Computed values

Task: estimate the r2SCAN result for orthorhombic MnNiAs (space group Pnma, no. 62).
Answer: stiffness matrix element C44 37.4 GPa, stiffness matrix element C55 48.7 GPa and stiffness matrix element C66 22.8 GPa

Q: What does r2SCAN give for B2 SrO?
A: The stiffness matrix element C11 is 310 GPa, the stiffness matrix element C12 is -2.3 GPa and the stiffness matrix element C44 is 2.7 GPa.

Q: What does r2SCAN give for hexagonal NaZnAsO₄ (space group P6₃, no. 173)?
A: The stiffness matrix element C11 is 97.4 GPa, the stiffness matrix element C12 is 45.3 GPa, the stiffness matrix element C13 is 18.1 GPa, the stiffness matrix element C33 is 56.0 GPa and the stiffness matrix element C44 is 20.8 GPa.

Task: estimate the r2SCAN+rVV10 result for Cs4PbU3S12 (space group Im-3m).
Answer: stiffness matrix element C11 122 GPa, stiffness matrix element C12 18.1 GPa and stiffness matrix element C44 19.1 GPa

Task: estimate the r2SCAN result for monoclinic TiPd₂Au₂ (space group C2/m, no. 12).
Answer: stiffness matrix element C11 248 GPa, stiffness matrix element C12 164 GPa, stiffness matrix element C13 124 GPa, stiffness matrix element C22 230 GPa, stiffness matrix element C23 155 GPa and stiffness matrix element C33 232 GPa

Task: estimate the r2SCAN result for Bi14WO24 (space group I4/m).
Answer: stiffness matrix element C11 96.9 GPa, stiffness matrix element C12 15.0 GPa, stiffness matrix element C13 38.7 GPa, stiffness matrix element C33 104 GPa, stiffness matrix element C44 30.2 GPa and stiffness matrix element C16 -10.7 GPa

Task: estimate the r2SCAN result for orthorhombic ScZrGa (space group Fmmm, no. 69).
Answer: stiffness matrix element C11 134 GPa, stiffness matrix element C12 54.0 GPa, stiffness matrix element C13 69.7 GPa, stiffness matrix element C22 162 GPa, stiffness matrix element C23 50.3 GPa and stiffness matrix element C33 162 GPa

Task: estimate the r2SCAN result for tetragonal LaGa₂Sb (space group P4/mmm, no. 123).
Answer: stiffness matrix element C11 105 GPa, stiffness matrix element C12 48.3 GPa, stiffness matrix element C13 33.4 GPa, stiffness matrix element C33 96.4 GPa, stiffness matrix element C44 42.8 GPa and stiffness matrix element C66 41.4 GPa

Task: estimate the r2SCAN result for orthorhombic LaMnSi₂ (space group Cmcm, no. 63).
Answer: stiffness matrix element C11 162 GPa, stiffness matrix element C12 48.4 GPa, stiffness matrix element C13 43.5 GPa, stiffness matrix element C22 155 GPa, stiffness matrix element C23 53.1 GPa and stiffness matrix element C33 156 GPa

Q: What does r2SCAN+rVV10 give for monoclinic Y₄Sb₂AsS (space group P2/m, no. 10)?
A: The stiffness matrix element C46 is 19.1 GPa.

Q: What does r2SCAN give for TaW8Mo3 (space group C2/m)?
A: The stiffness matrix element C46 is 0.0 GPa.

Task: estimate the r2SCAN result for Sr8Cr3N8 (space group C2/m).
Answer: stiffness matrix element C46 -0.9 GPa